HSE06 hybrid DFT gives elpasolite K2LiScF6 in Fm-3m a theoretical minimum direct energy gap of 9.404 eV. r2SCAN50+SOC gives Li7TaO6 in R3 (+1.2% uniaxial strain along [0001]) a theoretical minimum direct energy gap of 9.709 eV.